Computed values

Calculations on tetragonal YOCl (P4/nmm) with DFT-r2SCAN yield a hole mass in the heaviest direction of 3.19 mₑ, a holes' distance to the next band at their edge of 0.00 eV, an electrons' least distance to the next band, among the states near their edge of 0.22 eV, a holes' least distance to the next band, among the states near their edge of 0.00 eV, a mean mass of the heavier carrier in r2SCAN of 1.61 mₑ and a ratio of the heavier carrier's mean mass to the lighter one's in r2SCAN of 3.00.

Calculations on YKTe2 (R-3m, rhombohedral) with r2SCAN+rVV10 yield a hole mass in the heaviest direction of 2.28 mₑ, a holes' distance to the next band at their edge of 0.00 eV, an electrons' least distance to the next band, among the states near their edge of 1.86 eV and a holes' least distance to the next band, among the states near their edge of 0.00 eV.

With r2SCAN+rVV10, we obtain for HfInS3Cl (Pmma, orthorhombic) a hole mass in the heaviest direction of 8.00 mₑ, a holes' distance to the next band at their edge of 0.33 eV, an electrons' least distance to the next band, among the states near their edge of 0.00 eV, a holes' least distance to the next band, among the states near their edge of 0.03 eV and a mean hole mass within the layers of 0.36 mₑ.

With DFT-r2SCAN, we obtain for NaGe3P3 (Pmc2_1, orthorhombic) a hole mass in the heaviest direction of 1.70 mₑ, a holes' distance to the next band at their edge of 0.45 eV, an electrons' least distance to the next band, among the states near their edge of 0.58 eV, a holes' least distance to the next band, among the states near their edge of 0.00 eV, a distance from the electrons' edge to the other spin's of 0.00 eV and a distance from the holes' edge to the other spin's of 0.00 eV.